DFT results

compound & symmetry & case & functional & remark & surface formation energy [J/m²] \\
\hline
Cs$_2$Rh$_2$NiS$_4$(110) surface & Fmmm & 5.1 Å thick film & HSE06 & doubtful: it includes the strain energy of another functional's geometry & 0.7 \\
CaPtPdGa$_2$(100) surface & P4/nmm & 4.1 Å thick film & PET-OMAD-S (machine-learned potential) & - & 1.0 \\
EuPdP(11-20) surface & P6$_3$/mmc & 4.1 Å thick film & PBEsol & - & 1.4 \\
BaRuP(100) surface & P4/nmm & 8.1 Å thick film & vdW-DF2 & - & 0.8 \\
Rb$_3$RhH$_6$(110) surface & Fm-3m & 9.1 Å thick film & r2SCAN & - & 0.4 \\
ZrIrP(10-10) surface & P-62m & 22.1 Å thick film & PET-MAD-S 1.6 (machine-learned potential) & - & 2.3 \\
Co4PdNi & P3m1 & (11-20) surface, 3.8 Å film & r2SCAN & - & 2.3 \\
TiVN(11-20) surface & P3m1 & 4.3 Å thick film & r2SCAN & - & 2.9 \\
LaSc$_5$Zn$_4$(101) surface & P4/mmm & 6.5 Å thick film & HSE06 & doubtful: it includes the strain energy of another functional's geometry & 1.4 \\
La$_2$RhSn$_4$(110) surface & Amm2 & 6.5 Å thick film & BEEF-vdW & doubtful: it includes the strain energy of another functional's geometry & 0.8 \\
V$_8$Pt(101) surface & I4/mmm & 8.6 Å thick film & PBEsol & - & 3.0 \\
Ir$_2$Al$_8$Ge(010) surface & C2/m & 14.2 Å thick film & HSE06 & doubtful: it includes the strain energy of another functional's geometry & 1.4 \\